Computed values

Fe5Ni2 in I4/mmm
functional: r2SCAN meta-GGA
remark: the magnetic order is undecided
largest atomic moment: 2.97 μB
magnetisation: 2.19 T
size of the spin polarisation at Fermi level: 67.4 %
lead of parallel spins over the best other order: 3 meV per magnetic atom

H₂O₉Si₂Zn₄ in Cm
functional: r2SCAN meta-GGA
shear modulus: 27 GPa
Young's modulus: 72 GPa

half-Heusler yttrium platinum antimonide
functional: the RPA on a reaction (on r2SCAN's orbitals)
energy to give off solid Sb by the RPA: 1.22 eV per Sb atom

CaO₆Sr₅ in C2/m
functional: r2SCAN meta-GGA
shear modulus: 62 GPa
Young's modulus: 153 GPa

sodium hexafluorocobaltate(III) (Na₃CoF₆) in P2₁/c
functional: r2SCAN+rVV10
energy of formation: -2.8 eV/atom

CuPSr in P6₃/mmc
functional: r2SCAN meta-GGA
volume: 21 Å³/atom

CeRh₄Y in F4̄3m
functional: r2SCAN meta-GGA
density: 10.03 g/cm³
energy above competing phases: 37 meV/atom
cohesive energy: 5.71 eV/atom
states at Fermi level: 1.04 per eV per atom

KS₃Sn in P1̄
functional: G0W0 with the Bethe-Salpeter equation (from r2SCAN)
remark: estimated for the indirect exciton, with the direct one at 2.38 eV
calculated optical gap by G0W0 and the Bethe-Salpeter equation: 2.23 eV

palmierite-type barium phosphate
functional: the RPA on formation and cohesion (on r2SCAN's orbitals)
cohesive energy by the RPA: 5.60 eV per atom
formation energy by the RPA: -3.16 eV per atom
expt.: formation enthalpy = -4174 kJ/mol (298.15 K)

(101̄4) calcite-type scandium borate surface in R3̄c
functional: r2SCAN meta-GGA
surface energy: 1.0 J/m2

AsCd₂Ge₂P₃ in C2
functional: an optimally tuned hybrid with spin-orbit coupling
calculated band gap: 1.3 eV

copper(I) tetracyanoborate (CuBC₄N₄) in P4̄3m
functional: r2SCAN meta-GGA
bulk modulus: 68 GPa